Computed values

1. BiRuO4 [Pc, monoclinic], at 600 K: r²SCAN frequency at which the normalised accumulated lattice thermal conductivity reaches 50% 54 cm⁻¹, frequency at which the normalised accumulated lattice thermal conductivity reaches 90% 307 cm⁻¹
2. SrCaSn [Pnma, orthorhombic], at 600 K: r²SCAN intragrain lattice thermal conductivity along a for a grain size of 100 nm 0.79 W/mK, lattice contribution to the thermal conductivity along b within one grain of size 100 nm 0.93 W/mK, intragranular κ_lat along the c axis (grain size 100 nm) 0.84 W/mK
3. K4Fe2O5 [P2_1/c, monoclinic]: r2SCAN+U square root of the a-axis mean-square displacement of K at 298 K 0.134 Å, rms vibrational amplitude of K in the b direction at 298 K 0.129 Å, u_rms of K along c at 298 K 0.118 Å, square root of the a-axis mean-square displacement of Fe at 298 K 0.090 Å, rms vibrational amplitude of Fe in the b direction at 298 K 0.081 Å, u_rms of Fe along c at 298 K 0.078 Å
4. ZnIn2Te4 [I-4]: r2SCAN + SOC Seebeck coefficient S of the undoped material at 600 K -435 μV K⁻¹, Seebeck coefficient S of the undoped material at 900 K -230 μV K⁻¹